B4KN4(0001) [R-3m] by r2SCAN+rVV10 => surface energy γ 0.07 J/m2
LaSbSe4(012) [P2_1/m] by r2SCAN+D4 (remark: perhaps lowered by a distortion) => surface energy γ 0.43 J/m2
H4InS8Sc3(01-12) [P3m1] by r²SCAN => surface energy γ 0.29 J/m2
GaPd2Sn3(0001) [R3m] by r²SCAN => surface energy γ 0.56 J/m2
ordered Cu3Se1.5S0.5(110) [Cmm2] by r²SCAN => surface energy γ 0.46 J/m2
CaGa3Si(101) [I4mm] by r²SCAN => surface energy γ 0.69 J/m2
NaO8Pa3(0001) [R-3m] by r2SCAN+rVV10 => surface energy γ 0.45 J/m2
Bi13Te12Se4Cl8 [R-3m], (0001) surface by rev-vdW-DF2 => surface energy γ 0.10 J/m2